| formula | space group | system | functional | remark | result |
|---|---|---|---|---|---|
| rutile titanium dioxide | P42/mnm, no. 136 | titanium-site mercury, total magnetic moment 1 μB for q = -1 and 0 μB for q = -2 | HISS | one charge is never the lowest (negative U); depends on the cell's size; the host also self-traps holes; such barriers missed their lab check, and real ones can be far lower | Marcus hole-capture barrier, q = -2 0.00 eV |
| α-quartz silica | P3221, no. 154 | defect pair of silicon-site carbon and silicon-site germanium, total magnetic moment 1 μB for q = +1 and 0 μB for q = 0 | DD-r2SCAN | other motions may carry the capture; one vibration describes it poorly; the carrier changes its orbital on the way; such barriers missed their lab check, and real ones can be far lower | Marcus barrier for conduction-band electron capture by the +1 charge state 2.40 eV |